formula & symmetry & theory & remark & magnetic moment per atom [Bohr magnetons per atom] \\
\hline
tetragonal RuLa3ON4 & I4/mcm & r²SCAN+rVV10 & - & 0.14 \\
monoclinic Nb2Al2O7 & C2/m & DFT-HSE06 & - & 0.00 \\
orthorhombic GaNiTa & Cmcm & DFT-r2SCAN & - & 0.28 \\
tetragonal AlHg2CuTe4 & I-42m & DFT-r2SCAN & - & 0.00 \\
Ca2FeOsO6 & R32 & r²SCAN+U & - & 0.00 \\
rhombohedral ScZnCuTl2Te4 & R3m & DFT-r2SCAN & - & 0.00 \\
tetragonal Cd5GeAs2S4 & P-4m2 & DFT-r2SCAN & - & 0.00 \\
tetragonal ZnNiHoSi2 & P4/nmm & DFT-r2SCAN & 4f moments left out & 0.00 \\
alpha-MoO3 & - & r²SCAN+D4 & - & 0.00 \\
monoclinic TcNb9Hf2 & C2/m & DFT-r2SCAN & - & 0.00 \\
orthorhombic Li2SiO3 & Cmc21 & DFT-r2SCAN & - & 0.00 \\
rhombohedral Ta3MgCu4O12 & R3 & r²SCAN+U & - & 0.00 \\
cubic PdMgAs & F-43m & DFT (LDA) & - & 0.00 \\
tetragonal ScSbSe & P4/nmm & DFT-r2SCAN & - & 0.00 \\
NaInPb2 & P4/mmm & DFT-r2SCAN & - & 0.00 \\
Fe4CoNi5 & P4/m & DFT-r2SCAN & - & 1.68 \\